Simulation summary

V2Ru (C2/m) by r2SCAN meta-GGA -> formation energy -0.3 eV atom⁻¹